Simulation summary

Calculations on SiGe (I-4m2) (-2.4% biaxial strain in the (001) plane, other dimensions held) with Tersoff (force field) yield a strain-induced change in total energy of 16.18 meV per atom and a direction-averaged in-plane stress σip (positive for tension) of -5.340 GPa.
Calculations on magnesium metasilicate (No. 12) (under biaxial strain of +1.5% in the (100) plane) with MACE-MPA-0 (machine-learned potential) yield a strain-induced change in total energy of 4.506 meV per atom and a direction-averaged in-plane stress σip (positive for tension) of 4.552 GPa.
With DFT-PBEsol, we obtain for PbInLi₂ (No. 225) (+3% biaxial strain parallel to (001), zero out-of-plane strain) a strain-induced change in total energy of 7.803 meV per atom and a direction-averaged in-plane stress σip (positive for tension) of 2.086 GPa.
Calculations on Ga₅In₃TeSe₇ (No. 8) (under biaxial strain of +2.4% in the (100) plane) with MACE-MPA-0+D3(BJ) (machine-learned potential) yield a strain-induced change in total energy of 8.790 meV per atom and a direction-averaged in-plane stress σip (positive for tension) of 2.047 GPa.